{"compound": "Rh₂MnIn", "space_group": "#123", "method": "DFT (LDA)", "remark": "doubtful: it includes the strain energy of another functional's geometry", "formation enthalpy [eV per atom]": -0.16}
{"compound": "Fe₂Pt₆CuAg", "space_group": "#8", "method": "PET-OMat-S (machine-learned potential)", "formation enthalpy [eV per atom]": -0.11}